Simulation summary

Formula & Symmetry & Method & Remark & Result \\
\hline
F-43m InP(110) on C2/c Ba2ZnO3(001), fit 3 & - & r2SCAN+rVV10 & - & interfacial work of separation 1.19 J m-2; closest atomic contact across the interface 2.11 Å; interface dipole potential step ΔV 1.87 eV \\
junction between AlPSb (81.25% Sb) and InAsP (56.25% P), (110) orientation, at the in-plane lattice constant of InAs0.4375P0.5625 & - & HSE06 + spin-orbit coupling & - & conduction band step from AlP0.1875Sb0.8125 to InAs0.4375P0.5625 -0.820 eV; valence band step from InAs0.4375P0.5625 to AlP0.1875Sb0.8125 0.403 eV; computed band gap E_g of AlP0.1875Sb0.8125 1.29 eV; computed band gap E_g of InAs0.4375P0.5625 0.875 eV \\
film of C(0001) [P6_3/mmc] on CrN(100) [Fm-3m] & - & r2SCAN+rVV10 & this method failed a lab check: work of separation & interfacial work of separation 0.526 J m-2 \\
B2 CaCd & - & r2SCAN & - & net magnetic moment μ 0.00 μB per atom \\
I4/mmm Ca4As2O(001) on Pnma MgB4(101) & - & r2SCAN+rVV10 & - & interfacial work of separation 1.83 J m-2; closest atomic contact across the interface 2.24 Å; interface dipole potential step ΔV -0.555 eV \\
film of In2Ge2O7(010) [C2/m] on Sb2Te2Se(0001) [R-3m] & - & r2SCAN+rVV10 & - & interfacial work of separation 0.472 J m-2; closest atomic contact across the interface 2.94 Å; interface dipole potential step ΔV 0.903 eV \\
IrLa on amorphous SiO2 & - & r2SCAN with HSE06 band edges & a learned potential made the glass; doubtful & p-SBH 6.13 eV \\
film of Sr3P4(010) [Fdd2] on AlP(110) [F-43m] & - & r2SCAN+rVV10 & - & interfacial work of separation 1.09 J m-2; closest atomic contact across the interface 2.41 Å; interface dipole potential step ΔV -1.37 eV \\
GeSe(001) [Pnma] on top of La2Hf2O7(110) [Fd-3m] & - & r2SCAN+rVV10 with HSE06 band edges & - & valence band step from La2Hf2O7 to GeSe 3.34 eV; conduction band step from La2Hf2O7 to GeSe -1.24 eV \\
CuCl(110) [F-43m] on top of MgF2(110) [P4_2/mnm] & - & r2SCAN+rVV10 with HSE06 band edges & - & valence band step from MgF2 to CuCl 5.41 eV; conduction band step from MgF2 to CuCl -1.86 eV \\
Sc6N5 & C2/m, #12 & r2SCAN & - & net magnetic moment μ 0.00 μB per atom \\
I-42m Cu2ZnSiTe4(001) on Cmc21 Al4CO4(010) & - & r2SCAN+rVV10 with HSE06 band edges & - & valence band step from Al4CO4 to Cu2ZnSiTe4 4.22 eV; conduction band step from Al4CO4 to Cu2ZnSiTe4 -0.112 eV \\